Simulation summary

Within PBEsol on HSE06 geometries, F on C's site next to a vacancy of C in 4H-SiC (P63mc) (4H polytype, charge +2, spin 1/2, on the quasi-cubic site of C and the quasi-cubic site of C, about C1 symmetry, nucleus: C with 4 Si at 1.87 to 2.04 Å, 3.4 Å from the atom with the most spin, mean of 2 alike) is found to have an A_iso(¹³C) of 33.2 MHz, a ¹³C anisotropic hyperfine parameter b (A∥ = a + 2b) of 4.00 MHz and a ∫(ρ↑ − ρ↓) dV over the atom's Voronoi cell of 0.044 electrons.